Computed values

Crystal & Symmetry & Case & Method & Result \\
\hline
NaLiMgZrSe4 & P2/m & ε_[100] = -1.5%, uniaxial & HSE06 hybrid DFT & calculated band gap 1.27 eV \\
WVS2Te2 & P-6m2 & opposite spins on successive (10-10) layers & rev-vdW-DF2 & density 7.469 g/cm³; mean distance to the nearest neighbour 2.558 Å \\
Hf2CN4 & P-3m1 & +3% biaxial strain in the (0001) plane, other dimensions held & HSE06 hybrid DFT & mean distance to the nearest neighbour 1.747 Å; shortest distance from Hf to its first shell of neighbours 2.138 Å; longest distance from Hf to its first shell of neighbours 2.139 Å \\
RbMgP & P4/nmm & - & rSCAN & volume 26.7 Å³ per atom \\